Calculated properties

aluminum–silicon co-doped tetragonal HfO2 (P42/nmc), on 6.25% and 3.12% of cation sites respectively, with 1.56% of O sites vacant as compensation, fully relaxed, single Hf29Al2SiO63 SQS by HSE06 (remark: the same calculation in r2SCAN+rVV10 missed its lab check; the tetragonal cell is distorted, and is tetragonal only on average) -> one third of the trace of the static dielectric tensor at fixed strain 28.8, smallest eigenvalue of the static εr tensor at zero strain change 18.6, intermediate principal value of the clamped static dielectric tensor 31.5, largest principal static εr at constant strain 36.3
Zr-doped t-HfO2 (P42/nmc, 75% Zr on cation sites), fully relaxed, single Zr24Hf8O64 SQS by HSE06 (remark: the same calculation in r2SCAN+rVV10 missed its lab check) -> one third of the trace of the static dielectric tensor at fixed strain 56.8, smallest eigenvalue of the static εr tensor at zero strain change 18.0, intermediate principal value of the clamped static dielectric tensor 76.1, largest principal static εr at constant strain 76.2
a (110) superlattice of rutile TiO2 and SiO2, 2 and 1 cation planes in turn, stress-free, space group Cmmm, the ideal rutile cell's axes a ≤ b, single domain at 0 K and fixed strain by LDA (remark: the same calculation in r2SCAN+rVV10 missed its lab check; functionals give different space groups; undoped rutile TiO2 comes out much too soft) -> orientationally averaged static dielectric constant 99.3, static εr normal to the layers 33.2, εs along a 46.5, static εr along b 46.5, c-axis static dielectric constant 205
polar orthorhombic (Pca21) ZrO2 with Ta on 12.5% of the cation sites and N on 6.25% of the anion sites, stress-free, one quasi-random Zr28Ta4O60N4 cell by r²SCAN+rVV10 -> one third of the trace of the static dielectric tensor at fixed strain 26.4, εaa(0) at fixed strain, a being the long axis 22.2, constant-strain static dielectric constant, b-axis component 27.5, static k value along the polar c axis at fixed strain 29.3
polar o-HfO2 with 6.25% of the cations replaced by Ti, (001) film, 0% biaxial strain, one Hf30Ti2O64 SQS by PBEsol (remark: not checked against measurements) -> one third of the trace of the static dielectric tensor at fixed strain 24.5, ε⊥ (static, normal to the film plane, fixed strain) 24.5, direction-averaged optical permittivity 5.29, εaa(0) at fixed strain, a being the long axis 21.7, constant-strain static dielectric constant, b-axis component 27.4, static k value along the polar c axis at fixed strain 24.5
C-alloyed SrTiO3 perovskite with 1 C on the Ti sublattice per 4 formula units, stress-free, space group P1, pseudocubic axes a ≤ b ≤ c, single domain at 0 K and fixed strain by r²SCAN+rVV10 with PBEsol's Born charges and ε∞ (remark: this method missed its lab check; the cell is polar, so this may be a frozen ferroelectric's response; omits the quantum motion that keeps real SrTiO3 non-polar) -> orientationally averaged static dielectric constant 52.3, εs along a 32.8, static εr along b 52.6, c-axis static dielectric constant 71.7
Pca2₁ ZrO2 with 6.25% Gd on cation sites, compensated by vacancies on 1.56% of O sites, (111) film, +1% biaxial strain, one Zr30Gd2O63 SQS by LDA (remark: not checked against measurements) -> one third of the trace of the static dielectric tensor at fixed strain 29.6, ε⊥ (static, normal to the film plane, fixed strain) 29.1, direction-averaged optical permittivity 5.41, εaa(0) at fixed strain, a being the long axis 22.1, constant-strain static dielectric constant, b-axis component 28.4, static k value along the polar c axis at fixed strain 38.3
Hf-alloyed SrTiO3 perovskite with 1 Hf on the Ti sublattice per 4 formula units, (111) film clamped to the lattice of SrRuO3, space group P1, pseudocubic axes a ≤ b ≤ c, single domain at 0 K and fixed strain by r²SCAN+rVV10 with PBEsol's Born charges and ε∞ (remark: this method missed its lab check; a very soft mode makes the permittivity uncertain normal to the film; functionals disagree over twofold along one direction; for one orientation of the dopants; the cell is polar, so this may be a frozen ferroelectric's response; omits the quantum motion that keeps real SrTiO3 non-polar) -> orientationally averaged static dielectric constant 392, out-of-plane static κ 520, εs along a 710, static εr along b 416, c-axis static dielectric constant 54.9
tetragonal P42/nmc ZrO2 with Mg substituting 6.25% of the cation sites and charge-compensating vacancies on 3.12% of the O sites, in-plane lattice fixed to the polar phase's (001) plane at -2% biaxial strain, most stable orientation of this phase, one Zr30Mg2O62 special quasirandom structure by PBEsol (remark: the same calculation in r2SCAN+rVV10 missed its lab check) -> one third of the trace of the static dielectric tensor at fixed strain 43.2, static dielectric constant ε33 along the film normal (fixed strain, 4-fold axis along the normal) 21.9, smallest eigenvalue of the static εr tensor at zero strain change 21.8, intermediate principal value of the clamped static dielectric tensor 46.5, largest principal static εr at constant strain 61.2
tetragonal (P42/nmc) Hf0.5Zr0.5O2 with Sn on 12.5% of the cation sites, stress-free, one quasi-random Hf14Zr14Sn4O64 cell by HSE06 (remark: the same calculation in r2SCAN+rVV10 missed its lab check; the tetragonal cell is distorted, and is tetragonal only on average) -> one third of the trace of the static dielectric tensor at fixed strain 40.8, smallest eigenvalue of the static εr tensor at zero strain change 17.4, intermediate principal value of the clamped static dielectric tensor 51.9, largest principal static εr at constant strain 53.2
monoclinic Hf0.5Zr0.5O2 (P21/c), in-plane lattice fixed to the polar phase's (001) plane at +2% biaxial strain, most stable orientation of this phase, one Hf16Zr16O64 special quasirandom structure by r2SCAN (remark: not checked against measurements) -> one third of the trace of the static dielectric tensor at fixed strain 18.8, static permittivity normal to the film at fixed strain, with its long axis in the film's plane and its twofold axis in the film's plane 21.4, direction-averaged optical permittivity 4.69, smallest eigenvalue of the static εr tensor at zero strain change 15.8, intermediate principal value of the clamped static dielectric tensor 19.1, largest principal static εr at constant strain 21.4
tetragonal (P42/nmc) Hf0.5Zr0.5O2 with Zn on 6.25% of the cation sites and compensating vacancies on 3.12% of the O sites, stress-free, one quasi-random Hf15Zr15Zn2O62 cell by HSE06 (remark: the same calculation in r2SCAN+rVV10 missed its lab check) -> one third of the trace of the static dielectric tensor at fixed strain 43.1, smallest eigenvalue of the static εr tensor at zero strain change 19.9, intermediate principal value of the clamped static dielectric tensor 40.4, largest principal static εr at constant strain 68.9